Computed values

At the r2SCAN level, Pt2PdNi3 (space group P2/m) shows a net magnetic moment μ of 0.60 μ_B/atom.

According to r2SCAN, ordered W0.5Mo0.5IrCo2 (space group Amm2) (biaxial ε∥ = +1%, (001) plane) has a net magnetic moment μ of 0.44 μ_B/atom.

According to BEEF-vdW, CrAs2S4 (space group P-1) has a net magnetic moment μ of 0.00 μ_B/atom.

According to PBEsol+SOC, HfCo6Sn (space group P4/mmm) has a net magnetic moment μ of 0.71 μ_B/atom.

At the PBEsol+U level, nickel(II) oxide (NiO) (space group Pm-3m) (remark: not the ground state) shows a net magnetic moment μ of 1.00 μ_B/atom.

At the r2SCAN level, WCo7 (space group Fm-3m) (under biaxial strain of +2% in the (001) plane, other dimensions fixed) shows a net magnetic moment μ of 1.29 μ_B/atom.

According to r2SCAN, Fe2YO (space group Imma) (-1% uniaxial strain along [010]) has a net magnetic moment μ of 0.04 μ_B/atom.

According to PBEsol, Fe7Ni (space group Fm-3m) (remark: not the ground state; doubtful: a reported test of magnetic order or of stability may not show what is said of it) has a net magnetic moment μ of 0.77 μ_B/atom.